Calculated properties

With r2SCAN, we obtain for xenotime HoPO4 (remark: 4f levels left out) a hull distance of 0.0 meV per atom and a theoretical density of 6.12 g/cm³.